formula & symmetry & case & functional & result \\
\hline
ordered AlAs$_{0.5}$P$_{0.5}$ (001) surface & I$\bar{4}$2d & a half-occupied layer of Al termination above AsP & r2SCAN & surface energy 1.4 J/m^2 \\
potassium orthostannate & P$\bar{1}$ & chlorine replacing oxygen (Cl$_{O}$), lattice site 2i, frac. coords [0.13, 0.66, 0.58] & r2SCAN with HSE06 band edges & donor level (+1/0) above E$_v$ 3.00 eV; donor level (+1/0) below E$_c$ 1.00 eV; acceptor level (0/−1) above E$_v$ 3.31 eV; acceptor level (0/−1) below E$_c$ 0.69 eV \\